Within r2SCAN+rVV10, a top Si atom (originally bonded to 3 O and 1 F) carrying 1 C2H5 (the surface has 1 F fewer) on α-cristobalite SiO₂(101) at a surface fluorine density of 4.9 nm⁻² (1.63 nm^2 surface supercell) is found to have a Si Bader charge of 3.25 e, a combined Bader charge of the ligands of -0.68 e, an outward displacement Δz of the silicon atom of 0.07 Å, a bond length from the Si atom to its nearest bonded surface atom of 1.63 Å and a remaining back-bond count of the Si atom to the surface of 3.